DFT results

- NaLiNb2O6 (space group R3): GW (G₀W₀@PBE) theoretical band-gap energy 4.74 eV
- tetragonal Li5AgO2S (space group P4/mmm), uniaxial strain ε = -1.5% along [100]: PBE0@PBE theoretical band-gap energy 4.26 eV